Task: estimate the DFT (PBE) result for the YPtSb (110) surface (F-43m) (13.9 Å film) (remark: doubtful: it includes the strain energy of another functional's geometry).
Answer: γ$_{surf}$ 1.11 J m⁻²

Q: What does DFT (PBE) give for Al5GaAs4Sb2 (Cm) (remark: doubtful)?
A: The harmonic mean of the directional hole effective masses is 0.176 m_0.

Task: estimate the HSE06@PBE result for a freestanding sheet of Ga$_{4}$Te$_{2}$SeS (Cm) (2 layers) (remark: doubtful).
Answer: VBM depth below vacuum 5.62 eV

Task: estimate the DFT (PBE) result for a (001)-oriented surface of stishovite (SiO$_{2}$) (P4$_{2}$/mnm) (5.4 Å film) (remark: doubtful: it includes the strain energy of another functional's geometry).
Answer: γ$_{surf}$ 0.59 J m⁻²
Measurements on SiO2 (amorphous) find a mean surface energy of 0.26 J/m² (siloxane (Si-O-Si) surface).